HSE06 gives Pb4SnSe5 (space group R-3m, No. 166) (at 4.5 gigapascals) a theoretical bandgap energy of 0.16 eV.
PBEsol predicts that CsCu2Br3 (space group Cmcm, No. 63) has a frequency of the lowest Γ-point optical mode (negative values denote imaginary frequencies) of 18.40 1/cm, a mean electronic dielectric constant ε∞ of 3.890 and a long-wavelength index of refraction (isotropic average) of 1.972.